First-principles data

Compound  System  Theory  Remark  Result
low-cristobalite SiO₂(101) with 4.9 single silanol groups per square nanometre  reaction O-H* + W(NtBu)2(NMe2)2 → O-W(NtBu)2(NMe2)* + HNMe2 (first ligand exchange), surface cell area 1.63 nm²  RPBE//r2SCAN+rVV10  not checked against measurements  energy of adsorption before reaction, with negative values for bound states 0.36 eV; E(separated products) − E(separated reactants) -0.35 eV; energy of the separated products relative to the separated reactants, at the best site found -0.31 eV; energy of reaction from isolated reactants to adsorbed products, before any product desorbs 0.52 eV; energy required to desorb the gaseous product -0.88 eV
Si(100)-(2×1), with one F on each dimer atom  etch step (*Si)2(*SiF)Si• + CF4(g) → (*Si)2(*SiF)SiF + CF3(g) (the dangling bond taking F from CF4), 1.18 nm² cell  HSE06-D3(BJ)//r2SCAN+rVV10 with a ωB97M-V cluster correction  not checked against measurements  energy of adsorption before the reaction step (negative if bound) -0.16 eV; energy of reaction between the separated reactants and the separated products -0.10 eV; energy of reaction from the isolated reactants to the adsorbed products, without desorption -0.28 eV; E_des(product) 0.18 eV